First-principles data

Compound	Symmetry	Case	experiment	Method	Remark	Result
hafnia	P42/nmc	-	HfO2 (phase not stated): band gap 5.9 eV	HSE06@PBE	-	calculated energy gap 6.50 eV
GaAl3P3As	Pmm2	-	-	GFN1-xTB (tight binding)	-	cell volume per atom 21.7 Å³ per atom
NiCo2Fe2	I4mm	-	-	PBE	-	magnetic moment 1.86 μB per atom
AlGa2NAs2	P3m1	-	-	PET-MAD-S 1.6 (machine-learned potential)	-	formation energy -0.36 eV/atom
SbZn3	Pm-3m	on the lattice of TiZn3	-	PET-OMAD-S (machine-learned potential)	-	longitudinal sound velocity v_l (polycrystalline) 4.957 km s⁻¹; shear sound speed (polycrystalline) 1.601 km s⁻¹; elastic Debye temperature θ_D 223.5 K
Mo4InSe8	F-43m	-	-	PET-OMat-S (machine-learned potential)	-	cell volume per atom 21.8 Å³ per atom
TaNbW2C2N2	Pmm2	+4.5% biaxial strain in the (001) plane	-	TPSS	-	calculated energy gap 0.00 eV
boron nitride	P63/mmc	initial structure: NiAs type	-	PET-MAD-S 1.6 (machine-learned potential)	doubtful: it includes the strain energy of another functional's geometry	energy difference ΔE with respect to the P63/mmc phase 1970 meV atom⁻¹
GaIn3Se4	I422	under 0.5 GPa	-	r²SCAN	-	lattice parameter along the a axis 7.949 angstrom; lattice parameter c 6.772 angstrom; theoretical density 5.666 g/cm³; mean nearest-neighbor separation 2.808 angstrom; mean Se-site bond distance (CN = 2) 2.616 angstrom
Mo2W3Ta	Cm	under uniaxial strain of -1% in the [010] direction	-	EAM (force field)	-	strain energy 1.685 meV atom⁻¹; uniaxial stress (tension positive) -3.331 GPa
V3In2O8	P4bm	-	-	PBE+U	-	lattice parameter along the a axis 9.053 angstrom; lattice parameter c 5.673 angstrom
Ge5Si11	Pm	(010) biaxial strain, ε = -2%	-	PBE	-	cell volume per atom 20.7 Å³ per atom